Computed values

DFT-HSE06 predicts that Rh on the Si site in β-lutetium pyrosilicate (substituted fraction x = 1/6) has a unit cell dimension a of 6.698 Å, a b-axis length of 8.902 Å, a c-axis length of 4.869 Å, an average distance from the dopant site to its 4 nearest neighbors of 1.880 Å and a relative change in mean atomic volume of 2.440 %.
PBEsol0 gives neutral interstitial Sr in orthorhombic strontium gallium oxide (SrGa4O7) [Pmn2_1] (supercell of 48 atoms) a calculated largest gap near E_F of 3.740 eV and a calculated energy of the lowest unoccupied state relative to the highest occupied state of 3.740 eV.
DFT-HSE06 gives Mg on the Al site in H-phase Ti2AlN (substituted fraction x = 1/8) a substitution energy E_sub of 1.2 eV.
DFT-PBEsol predicts that monoclinic Pt7Cu5 intermetallic [C2/m] has a cell volume per atom of 14 A^3/atom.